First-principles data

Ta2Fe3Co [P63/mmc, hexagonal] | DFT (r2SCAN) | density 12.20 g/cm³ | energy above competing phases 44 meV/atom | cohesive energy 5.87 eV/atom | states at Fermi level 1.00 per eV per atom